* monoclinic NiCo2VSi2 in P21/m, (010)-oriented surface, 3.5 Å thick: GGA-PBEsol DOS near E_F (about ±0.2 eV) 0.881 states/eV per atom
* beta-nickel hydride, (110)-oriented surface, 10.5 Å thick: GGA-PBE (remark: doubtful) DOS near E_F (about ±0.2 eV) 0.553 states/eV per atom
* trigonal iron(II) iodide (FeI2) in P-3m1, two-dimensional (2D) nanosheet, 2L: r²SCAN (remark: not the ground state) DOS near E_F (about ±0.2 eV) 0.891 states/eV per atom, spin polarization ratio near the Fermi energy -100 %, largest local spin magnetic moment μ_spin 3.505 Bohr magnetons
* VIr, (110) surface slab, ~8 Å thick, outermost Ir replaced by Rh: GGA-PBE DOS near E_F (about ±0.2 eV) 1.240 states/eV per atom, largest local spin magnetic moment μ_spin 0.001 Bohr magnetons
* In2GaSb3 in P3m1: GGA-PBEsol (remark: doubtful) DOS near E_F (about ±0.2 eV) 0.030 states/eV per atom
* trigonal CuCo in P-3m1, (10-10)-oriented surface, 8.6 Å thick: LDA DOS near E_F (about ±0.2 eV) 0.726 states/eV per atom, spin polarization ratio near the Fermi energy -51.04 %, largest local spin magnetic moment μ_spin 1.648 Bohr magnetons
* rock-salt HfN in Fm-3m, (110) surface, 12.7 Å film: GGA-PBE DOS near E_F (about ±0.2 eV) 0.431 states/eV per atom
* CaBi2 in Cmcm, (001) surface, 11.3 Å film: r²SCAN DOS near E_F (about ±0.2 eV) 0.640 states/eV per atom
* trigonal NiCoFe in P3m1, (11-20)-oriented surface, 4.9 Å thick: GGA-PBEsol DOS near E_F (about ±0.2 eV) 1.257 states/eV per atom, spin polarization ratio near the Fermi energy -68.12 %, largest local spin magnetic moment μ_spin 2.892 Bohr magnetons
* MnP-type NiSi in Pnma, (001) surface, 11.2 Å film: r²SCAN DOS near E_F (about ±0.2 eV) 0.378 states/eV per atom
* tetragonal IrLaP in I41md, (110)-oriented surface, 5.8 Å thick: optB88-vdW DOS near E_F (about ±0.2 eV) 0.498 states/eV per atom
* monoclinic PtVSe2Te2 in Cm: PBE+D3(BJ) DOS near E_F (about ±0.2 eV) 0.469 states/eV per atom, spin polarization ratio near the Fermi energy 37.38 %, largest local spin magnetic moment μ_spin 1.009 Bohr magnetons
* tetragonal Au2Sc in I4/mmm, (001)-oriented surface, 13.2 Å thick: WC DOS near E_F (about ±0.2 eV) 0.715 states/eV per atom
* θ-tantalum nitride in P-6m2, (11-20)-oriented surface, 8.8 Å thick: revPBE DOS near E_F (about ±0.2 eV) 0.502 states/eV per atom
* LiGaGe in P63mc, (11-20) surface, 6.3 Å film: LDA (remark: doubtful) DOS near E_F (about ±0.2 eV) 0.222 states/eV per atom
* orthorhombic tungsten ditelluride, two-dimensional (2D) nanosheet, 2L: GGA-PBE (remark: doubtful: the average over energy may be far from the value at the Fermi level itself, and can even change the other way) DOS near E_F (about ±0.2 eV) 0.191 states/eV per atom
* hexagonal PbGaIr2 in P-6m2, (11-20)-oriented surface, 7.9 Å thick: GGA-PBE DOS near E_F (about ±0.2 eV) 0.862 states/eV per atom
* hexagonal niobium disilicide: GGA-PBEsol DOS near E_F (about ±0.2 eV) 0.390 states/eV per atom
* ThCr2Si2-type BaPd2As2 in I4/mmm: PW91 DOS near E_F (about ±0.2 eV) 0.447 states/eV per atom
* hexagonal CdCu2Li in P63/mmc, (10-10)-oriented surface, 11.0 Å thick: GGA-PBEsol DOS near E_F (about ±0.2 eV) 0.335 states/eV per atom
* orthorhombic AlInCu in Fmmm, (110)-oriented surface, 4.4 Å thick: GGA-PBE DOS near E_F (about ±0.2 eV) 0.458 states/eV per atom
* B2 ruthenium aluminide in Pm-3m, (110)-oriented surface, 4.2 Å thick: WC (remark: doubtful) DOS near E_F (about ±0.2 eV) 1.538 states/eV per atom
* Si4C3Ge in Cm, (010) surface, 4.8 Å film: r²SCAN DOS near E_F (about ±0.2 eV) 0.252 states/eV per atom
* Fe2CoNiB2 in Fmm2, (110) surface, 7.1 Å film: GGA-PBEsol DOS near E_F (about ±0.2 eV) 0.825 states/eV per atom, spin polarization ratio near the Fermi energy -40.83 %, largest local spin magnetic moment μ_spin 2.535 Bohr magnetons